DFT results

Q: What does DFT-LDA give for AgCuMg [Imma]?
A: The formation energy from the elements is -0.11 eV per atom.

Q: What does MACE-MPA-0 (machine-learned potential) give for neutral V_N in wurtzite AlN [P6_3mc] (in-plane strain: +1% biaxial, plane: (0001), cell size: 36 atoms, μ_Al at the Al-rich limit)?
A: The defect formation energy is 2.46 eV.

Q: What does HSE give for a sheet of Al4Te2SeS (remark: doubtful)?
A: The electron affinity is 3.51 eV.

Q: What does GGA-PBE give for Al3Cu2(0001) surface [P-3m1] (5.1 Å thick)?
A: The E_vac − EF is 4.33 eV.

Task: estimate the PBE+D3(BJ) result for a 2D sheet of CdI2-type MgI2 [P-3m1] (3-layer slab).
Answer: computed direct gap Eg,dir 3.898 eV

Task: estimate the GGA-PBE result for Co2PdPt(110) surface [Pmmm] (6.5 Å thick).
Answer: average nearest-neighbour interatomic distance 2.587 Å, extent of the slab's atomic coordinates along the surface normal 4.421 Å and shortest nearest-neighbor distance 2.572 Å

Task: estimate the rev-vdW-DF2 result for the (10-10) surface of wurtzite AlAs [P63mc] (6.9 Å film).
Answer: electron affinity 3.90 eV
In the lab, AlAs (zincblende, F-43m) shows an electron affinity of 3.5 eV (298 K).

Q: What does HSE give for Ge2As2Te5 [P-3m1]?
A: The computed widest DOS gap near the Fermi level EF is 0.519 eV and the computed energy of the lowest unoccupied state relative to the highest occupied state is 0.519 eV.

Q: What does MACE-MPA-0 (machine-learned potential) give for delta′-Ti2N(110) surface (4.4 Å thick)?
A: The γ_surf is 2.46 J/m2.

Task: estimate the r²SCAN result for SnSeS(110) surface [Imma] (10.8 Å thick).
Answer: ionization potential (IP) 6.05 eV

Q: What does r²SCAN give for SbTaO4 [Pnna] (remark: doubtful: it includes the strain energy of another functional's geometry)?
A: The formation energy from the elements is -2.46 eV per atom.

Task: estimate the GGA-PBEsol result for a 2D sheet of PtS2.
Answer: electron affinity 4.55 eV

Task: estimate the GGA-PBE result for a neutral P vacancy (site 2 of 2) in Al3SbP2 [Cc] (36-atom cell, from the pure elements).
Answer: defect formation energy 3.92 eV

Q: What does GGA-PBE give for the (010) surface of InGa3As4 [Cm] (10.4 Å film)?
A: The average nearest-neighbour interatomic distance is 2.495 Å, the extent of the slab's atomic coordinates along the surface normal is 8.971 Å and the shortest nearest-neighbor distance is 2.435 Å.

Q: What does PBE+D3(BJ) give for a neutral W vacancy (site 3 of 3) in W3MoS7Se [P3m1] (48-atom cell)?
A: The mean radial displacement of the defect's first coordination shell (positive outward) is 0.002 Å and the maximum host-atom displacement is 0.079 Å.

Task: estimate the r²SCAN result for neutral V_Nb (site 1 of 2) in W2Nb2SSe7 [P3m1] (simulation box of 48 atoms).
Answer: density of states N(E) averaged over approximately EF ± 0.4 eV 0.299 states/eV per atom

Task: estimate the HSE result for neutral V_Sb in AlSb [F-43m] (simulation box of 32 atoms).
Answer: maximum spin magnetic moment on a single atom 0.046 μ_B

Task: estimate the SevenNet-l3i5 (machine-learned potential) result for the (110) surface of MnCoAl2 [P4/mmm] (5.9 Å film).
Answer: γ_surf 1.65 J/m2

Q: What does rev-vdW-DF2 give for neutral Mo_Te in MoWSe2Te2 [P-6m2] (24-atom host supercell, chemical potentials taken from the elemental phases)?
A: The defect formation energy is 3.90 eV.

Task: estimate the r2SCAN+rVV10 result for a 2D sheet of MoWTe4 [Pmma] (2-layer slab).
Answer: ionization potential (IP) 4.90 eV

Task: estimate the GGA-PBEsol result for the (110) surface of LuNiZnIn [F-43m] (4.6 Å film).
Answer: average nearest-neighbour interatomic distance 2.598 Å, extent of the slab's atomic coordinates along the surface normal 2.888 Å and shortest nearest-neighbor distance 2.518 Å

Task: estimate the r2SCAN+rVV10 result for neutral Te_i in rhombohedral Sb2Te3 (in-plane strain: +3% biaxial, plane: (0001), cell size: 35 atoms, μ_Te at the Te-rich limit) (remark: doubtful: it includes the strain energy of another functional's geometry).
Answer: defect formation energy 2.39 eV

Q: What does GGA-PBEsol give for the (11-20) surface of ilmenite NaSbO3 [R-3] (8.0 Å film)?
A: The ionization potential (IP) is 6.89 eV.

Q: What does PBE+D3(BJ) give for BaSeS3(001) surface [P2_1/m] (13.6 Å thick) (remark: doubtful: it includes the strain energy of another functional's geometry)?
A: The γ_surf is 0.38 J/m2.

Q: What does r²SCAN give for NbTaAsP(010) surface [Imm2] (3.4 Å thick)?
A: The electron affinity is 4.87 eV.

Task: estimate the vdW-DF-C09 result for FeB-type TiSi [Pnma].
Answer: density of states N(E) averaged over approximately EF ± 0.2 eV 0.310 states/eV per atom

Q: What does MS2 give for NbAs2 [C2/m] (remark: doubtful: it includes the strain energy of another functional's geometry)?
A: The formation energy from the elements is -0.63 eV per atom.

Task: estimate the r2SCAN+rVV10 result for a 2D sheet of claudetite (As2O3) [P2_1/c] (2-layer slab).
Answer: ionization potential (IP) 6.33 eV

Task: estimate the GGA-PBEsol result for Al12CoRu [Amm2].
Answer: density of states N(E) averaged over approximately EF ± 0.4 eV 0.355 states/eV per atom

Task: estimate the HSE result for Ni_Li in LiKTe [P4/nmm] (doped at 1 in 8, biaxially strained by +1.5% in the (001) plane) (remark: doubtful).
Answer: computed widest DOS gap near the Fermi level EF 2.459 eV

Q: What does GGA-PBE give for Pd_Ru in L21 FeRu2Si (1 in every 16 substituted)?
A: The density of states N(E) averaged over approximately EF ± 0.4 eV is 0.664 states/eV per atom, the spin polarization near the Fermi level is 16.88 %, the M_tot per cell is 32.74 μ_B and the maximum spin magnetic moment on a single atom is 3.059 μ_B.

Task: estimate the revPBE+D3(BJ) result for InSbTe3 [R3m] (remark: doubtful).
Answer: density of states N(E) averaged over approximately EF ± 0.2 eV 0.142 states/eV per atom